Computed values

formula & symmetry & system & theory & result \\
\hline
Be2GeO4 & Pnma, No. 62 & - & HSE06 & calculated band gap 6.14 eV \\
In4Te7Se3 & Pm, No. 6 & - & MPB, on r2SCAN+rVV10 with the gap of HSE06 & least pitch of two waveguides at 1550 nm 874 nm \\
TiScY & P6_3/mmc, No. 194 & start: r²SCAN & G0W0@r2SCAN & lifetime of electrons at 2 eV by G0W0 3.3 fs; inelastic mean free path of electrons at 2 eV by G0W0 0.4 nm; lifetime of holes at 2 eV by G0W0 1.5 fs; inelastic mean free path of holes at 2 eV by G0W0 0.4 nm; inelastic mean free path of electrons at 5 eV by G0W0 0.2 nm \\
Mo7Si & Pm-3, No. 200 & spin-orbit: if heavy & r2SCAN & logarithmic mean energy of the phonons that couple in r2SCAN, with any correction for spin-orbit coupling 20.5 meV; London penetration depth without defects in r2SCAN, with any correction for spin-orbit coupling 62 nm; coherence length without defects in r2SCAN, with any correction for spin-orbit coupling 43 nm; spread of the superconducting gap over the Fermi surface in r2SCAN, with any correction for spin-orbit coupling 34 %; product of λ and the phonons' mean square energy in r2SCAN, with any correction for spin-orbit coupling 370 meV² \\
Au2Zn2CuAgSi2Te8 & P2, No. 3 & - & Boltzmann equation in r2SCAN & mean lattice thermal conductivity at 300 K by the Boltzmann equation in r2SCAN 0.36 W/(m K); lattice thermal conductivity in its worst direction at 300 K by the Boltzmann equation in r2SCAN 0.31 W/(m K); ratio of the best direction's lattice thermal conductivity to the worst's at 300 K by the Boltzmann equation in r2SCAN 1.34; mean width of the phonons, as a share of their frequency, at 300 K by the Boltzmann equation in r2SCAN 6.62 %; share of the lattice thermal conductivity that is tunnelling between modes at 300 K by the Boltzmann equation in r2SCAN 36.98 % \\
Ta2Ti3N4 & P-3m1, No. 164 & - & r2SCAN & shear modulus 157 GPa; Young's modulus 401 GPa \\
TiNb3O6 & R-3 & temperature: 300, grain: 50 & r2SCAN+U & lattice thermal conductivity in its best direction at 300 K by the Boltzmann equation in r2SCAN+U 14.17 W/(m K); mean lattice thermal conductivity with one isotope of each element at 300 K by the Boltzmann equation in r2SCAN+U 12.79 W/(m K); share of the heat-carrying phonons' scattering that is by four-phonon collisions at 300 K by the Boltzmann equation in r2SCAN+U 2.6 %; free path beyond which half of the heat is carried at 300 K by the Boltzmann equation in r2SCAN+U 111.1 nm; lattice thermal conductivity along a at 300 K by the Boltzmann equation in r2SCAN+U 12.07 W/(m K); lattice thermal conductivity along b at 300 K by the Boltzmann equation in r2SCAN+U 12.07 W/(m K) \\
cubic HfO2 & Fm-3m & - & r2SCAN, averaged at 300 K, over all directions & mean hole mass 0.73 mₑ \\
RuZrSe & F-43m, No. 216 & - & HSE06 & calculated least direct gap 0.59 eV \\
GaInMgTe2Se2 & R3m, No. 160 & - & r2SCAN+rVV10 & density 5.15 g/cm³; cohesive energy 3.20 eV/atom; states at Fermi level 0.134 per eV per atom \\
Co3Bi2O9 & I23, No. 197 & double counting: following, kelvin: 600 & r2SCAN+DMFT at 600 K & magnetic ions' share of the states at the poorer edge of the gap by DMFT, taken as 0 if there is no gap or a wide band sets it 0.00 % \\
Cu2MgCr4S8 & R-3m & - & Boltzmann equation in r2SCAN & share of the lattice thermal conductivity that is tunnelling between modes at 300 K by the Boltzmann equation in r2SCAN 13.25 %; mean width of the phonons, as a share of their frequency, at 300 K by the Boltzmann equation in r2SCAN 3.36 % \\
Y3LaO6 & Ia-3, No. 206 & temperature: 300 & Boltzmann equation in PET-MAD, on a structure that the potential relaxed and DFT didn't & mean lattice thermal conductivity at 300 K by the Boltzmann equation in a learned potential 6.81 W/(m K); lattice thermal conductivity in its best direction at 300 K by the Boltzmann equation in a learned potential 6.81 W/(m K); lattice thermal conductivity in its worst direction at 300 K by the Boltzmann equation in a learned potential 6.81 W/(m K); ratio of the best direction's lattice thermal conductivity to the worst's at 300 K by the Boltzmann equation in a learned potential 1.00; mean lattice thermal conductivity with one isotope of each element at 300 K by the Boltzmann equation in a learned potential 6.81 W/(m K); mean width of the phonons, as a share of their frequency, at 300 K by the Boltzmann equation in a learned potential 1.78 % \\
Nb5Ta2Hf & R-3m, No. 166 & - & r2SCAN & shear modulus 44 GPa; Young's modulus 121 GPa \\
Te3Se3 & Cm, No. 8 & - & r2SCAN+rVV10 & density 4.97 g/cm³; energy above competing phases 133 meV/atom; cohesive energy 2.49 eV/atom \\
ScSbO4 & P2/c, No. 13 & - & r2SCAN & shear modulus 90 GPa; Young's modulus 232 GPa \\